Calculations on niobium gallium nitride (Nb₃GaN) in Cmcm with optB88-vdW (remark: doubtful: it includes the strain energy of another functional's geometry) yield a formation energy of -0.76 eV atom⁻¹.
With r2SCAN, we obtain for KOP₂RbSc₂ in I4mm a formation energy of -1.70 eV atom⁻¹.